[MACE-MPA-0 (machine-learned potential)] InGaScAlO6 in Cm (remark: doubtful: the cell and its end members may not have kept one structure): mixing energy relative to InGaAl₂O₆ and InGaSc₂O₆ in the Cm structure = 48.19 meV per atom